Simulation summary

* InSeS in No. 14: DD-RSH-CAM with spin-orbit coupling theoretical excess of the least direct gap over the band gap by DD-RSH-CAM 0.22 eV
* AgGa2AsSe2 in No. 119: DD-RSH-CAM with spin-orbit coupling theoretical excess of the least direct gap over the band gap by DD-RSH-CAM 0.00 eV
* InSbSe3 in No. 62: DD-RSH-CAM with spin-orbit coupling theoretical excess of the least direct gap over the band gap by DD-RSH-CAM 0.15 eV
* Cd2SnS4 (cadmium tin sulfide) in No. 121: DD-RSH-CAM with spin-orbit coupling theoretical excess of the least direct gap over the band gap by DD-RSH-CAM 0.00 eV
* calcite-type AlBO3 in R-3c: DD-RSH-CAM theoretical excess of the least direct gap over the band gap by DD-RSH-CAM 0.08 eV
* kesterite Ag2ZnGeS4 in I-4: DD-RSH-CAM with spin-orbit coupling theoretical excess of the least direct gap over the band gap by DD-RSH-CAM 0.00 eV
* ordered In0.5Ga0.5As0.5P0.5 in No. 160: DD-RSH-CAM with spin-orbit coupling theoretical excess of the least direct gap over the band gap by DD-RSH-CAM 0.00 eV
* ordered MoSe0.5S1.5 in No. 156: DD-RSH-CAM with spin-orbit coupling theoretical excess of the least direct gap over the band gap by DD-RSH-CAM 0.33 eV
* ordered Mg0.25Zn0.75Se in No. 121: DD-RSH-CAM with spin-orbit coupling theoretical excess of the least direct gap over the band gap by DD-RSH-CAM 0.00 eV
* ordered MgSe0.2S0.8 in No. 166: DD-RSH-CAM with spin-orbit coupling theoretical excess of the least direct gap over the band gap by DD-RSH-CAM 0.95 eV
* SrAl4O7 (strontium aluminum oxide) in No. 15: DD-RSH-CAM with spin-orbit coupling theoretical excess of the least direct gap over the band gap by DD-RSH-CAM 0.00 eV
* Ag2SnSeS2 in No. 36: DD-RSH-CAM with spin-orbit coupling theoretical excess of the least direct gap over the band gap by DD-RSH-CAM 0.00 eV
* inverse spinel Zn2SnO4 in No. 74: DD-RSH-CAM with spin-orbit coupling theoretical excess of the least direct gap over the band gap by DD-RSH-CAM 0.00 eV